Y2Te2S (space group Immm, no. 71); r2SCAN+rVV10; density: 5.01 g/cm³; energy above competing phases: 70 meV/atom; cohesive energy: 5.22 eV/atom
CaHfO (space group Cm, no. 8); r2SCAN meta-GGA; density: 7.59 g/cm³; energy above competing phases: 57 meV/atom; cohesive energy: 5.85 eV/atom; states at Fermi level: 0.24 per eV per atom
Hf2Zr2Mn3 (space group P6/mmm); r2SCAN meta-GGA; density: 8.94 g/cm³; energy above competing phases: 67 meV/atom; cohesive energy: 4.89 eV/atom; states at Fermi level: 0.90 per eV per atom
CuAgC (space group P3, no. 143); r2SCAN meta-GGA; density: 7.85 g/cm³; energy above competing phases: 57 meV/atom; cohesive energy: 4.74 eV/atom; states at Fermi level: 0.18 per eV per atom
ZrAsTe (space group Immm, no. 71); r2SCAN+rVV10; density: 7.15 g/cm³; cohesive energy: 4.88 eV/atom; states at Fermi level: 0.09 per eV per atom
AgPF6 (space group Fm-3m); r2SCAN meta-GGA; density: 3.11 g/cm³; energy above competing phases: 34 meV/atom; cohesive energy: 3.86 eV/atom
Bi2ZnZrO6 (space group P2_1/c, no. 14); r2SCAN+rVV10; density: 8.56 g/cm³; energy above competing phases: 46 meV/atom; cohesive energy: 5.09 eV/atom
SiAs2S5 (space group P21/c); r2SCAN+rVV10; density: 2.90 g/cm³; energy above competing phases: 4 meV/atom; cohesive energy: 3.68 eV/atom
Sc5Co2Pd4Sn2Sb3 (space group I-4m2, no. 119); r2SCAN meta-GGA; density: 7.18 g/cm³; energy above competing phases: 4 meV/atom; cohesive energy: 4.65 eV/atom; states at Fermi level: 0.22 per eV per atom
Ti2Ni4P3 (space group Pnma, no. 62); r2SCAN+rVV10; density: 6.56 g/cm³; energy above competing phases: 9 meV/atom; cohesive energy: 5.40 eV/atom; states at Fermi level: 0.67 per eV per atom
Si4CN4 (space group P2_1, no. 4), no spin; r2SCAN meta-GGA; density: 3.14 g/cm³; cohesive energy: 6.05 eV/atom
WBi3 (space group P4/nmm, no. 129); r2SCAN+rVV10; density: 11.61 g/cm³; energy above competing phases: 73 meV/atom; cohesive energy: 3.94 eV/atom; states at Fermi level: 0.47 per eV per atom
ZrAg5As2 (space group P2_1/m, no. 11), no spin; r2SCAN+rVV10; density: 8.95 g/cm³; cohesive energy: 3.77 eV/atom; states at Fermi level: 0.284 per eV per atom
V3NiSb5 (space group Pmma, no. 51); r2SCAN+rVV10; density: 7.18 g/cm³; energy above competing phases: 112 meV/atom; cohesive energy: 3.89 eV/atom; states at Fermi level: 0.35 per eV per atom
NbN2 (space group C2/m, no. 12); r2SCAN meta-GGA; density: 4.47 g/cm³; energy above competing phases: 48 meV/atom; cohesive energy: 6.25 eV/atom; states at Fermi level: 0.16 per eV per atom
CuAlSn2 (space group C2/m, no. 12); r2SCAN meta-GGA; density: 5.57 g/cm³; energy above competing phases: 79 meV/atom; cohesive energy: 3.54 eV/atom; states at Fermi level: 0.17 per eV per atom